Computed values

We ran r2SCAN+D3(BJ)-ATM on a bromine-on-iodine substitution (Br_I) (5-fold site) in KSnFI2 in P21/m (1 out of 12) and found that its calculated largest gap near EF is 2.986 eV and its calculated HOMO-LUMO gap is 2.986 eV. We ran LDA on Hf substituting for Sc in Rb2YScSe4 in P2/m (1 in 4) and found that its calculated largest gap near EF is 1.444 eV and its calculated HOMO-LUMO gap is 0.000 eV. We ran HSE06 on a rubidium-on-strontium substitution (Rb_Sr) in SrGe2O5 in C2/c (1 out of 4) (remark: doubtful) and found that its calculated largest gap near EF is 2.099 eV. When Ru substituting for Ti in beta-Al2TiO5 in Cmcm (1 in 6) is calculated with r2SCAN, the calculated largest gap near EF is 0.686 eV and the calculated HOMO-LUMO gap is 0.686 eV. When zinc titanium nitride (ZnTiN2) in I-42d is calculated with HSE06, the calculated largest gap near EF is 2.787 eV and the calculated HOMO-LUMO gap is 2.787 eV. When Cl substituting for O (next to 1 Hf and 2 Sn) in HfSnO4 in Pmmm (6.25% Cl) is calculated with HSE06, the calculated largest gap near EF is 2.968 eV and the calculated HOMO-LUMO gap is 0.000 eV. When a zinc-on-gold substitution (Zn_Au) (site 1 of 3) in scandium gold oxide (ScAu3O6) in P-1 (1 out of 9) is calculated with r2SCAN, the calculated largest gap near EF is 1.221 eV and the calculated HOMO-LUMO gap is 0.000 eV. We ran r2SCAN+rVV10 on Li substituting for Mg in MgP2 in P43212 (1 in 16) and found that its calculated largest gap near EF is 1.440 eV and its calculated HOMO-LUMO gap is 0.000 eV.